{"formula": "WAg", "sg": "Pm-3m", "case": "under 12 GPa", "xc": "MACE-MPA-0 (machine-learned potential)", "mean atomic volume [A^3/atom]": 15.8}
{"formula": "MnPdPtO6", "sg": "P-31c", "xc": "MACE-MPA-0 (machine-learned potential)", "remark": "doubtful: it includes the strain energy of another functional's geometry", "total energy with respect to the P312-ordered phase [meV atom⁻¹]": 0.633}
{"formula": "AgGaSe2O8", "sg": "C2/m", "case": "+3.6% uniaxial strain along [001]", "xc": "DFT (LDA)", "effective mass of electrons [m_0]": 0.41}
{"formula": "NiPdSn2S6", "sg": "Cm", "xc": "r2SCAN+rVV10", "calculated band gap [eV]": 0.88}